First-principles data

Formula & Symmetry & Method & Result & experiment \\
\hline
CsAgNpS3 & Cmcm & Boltzmann equation in r²SCAN+rVV10 & relative coherence contribution to the lattice thermal conductivity at 300 K (BTE, r2SCAN) 3.14 %; mean relative phonon linewidth at 300 K (BTE, r2SCAN) 1.62 % & - \\
CuPt-ordered Ga0.5Al0.5As & - & Boltzmann equation in r²SCAN & relative coherence contribution to the lattice thermal conductivity at 300 K (BTE, r2SCAN) 0.16 %; lattice thermal conductivity anisotropy ratio κ_max/κ_min at 300 K (BTE, r2SCAN) 1.18; smallest principal value of the lattice thermal conductivity tensor at 300 K from the Boltzmann transport equation with r²SCAN 39.25 W/m·K; mean relative phonon linewidth at 300 K (BTE, r2SCAN) 0.31 %; average lattice thermal conductivity at 300 K from the Boltzmann transport equation with r2SCAN 43.91 W/m·K & Ga0.5Al0.5As (alloy, F-43m): thermal conductivity = 11 W/(m K) (alloy) \\
ZnInAsTe & R3m, No. 160 & Boltzmann equation in r²SCAN & relative coherence contribution to the lattice thermal conductivity at 300 K (BTE, r2SCAN) 0.57 %; r2SCAN anisotropy ratio (max/min) of the lattice thermal conductivity κL at 300 K 1.24; lattice thermal conductivity along the least conductive direction at 300 K (r2SCAN) 10.14 W/m·K; mean phonon Γ/ω (r2SCAN, 300 K) 1.5 %; average lattice thermal conductivity at 300 K from the Boltzmann transport equation with r2SCAN 11.77 W/m·K & - \\
monoclinic wolframite ScNbO4 & - & Boltzmann equation in r²SCAN & relative coherence contribution to the lattice thermal conductivity at 300 K (BTE, r2SCAN) 6.06 %; lattice thermal conductivity anisotropy ratio κ_max/κ_min at 300 K (BTE, r2SCAN) 1.84; smallest principal value of the lattice thermal conductivity tensor at 300 K from the Boltzmann transport equation with r²SCAN 5.70 W/m·K; mean relative phonon linewidth at 300 K (BTE, r2SCAN) 1.87 %; average lattice thermal conductivity at 300 K from the Boltzmann transport equation with r2SCAN 8.31 W/m·K; mean phonon thermal conductivity κph at 300 K and 20 nm grain size calculated with the r2SCAN functional 4.25 W/m·K & - \\